Simulation summary

reaction CH2C(CH)CH2O* + O* → CH2C(C)CH2O* + OH* on the Ru(10-15) surface; RPBE//rev-vdW-DF2; activation barrier with respect to the separately adsorbed reactants 1.28 eV
the reaction H2O* + Br* → HBr* + OH* on Mo(110); RPBE//rev-vdW-DF2; activation barrier with respect to the separately adsorbed reactants 1.45 eV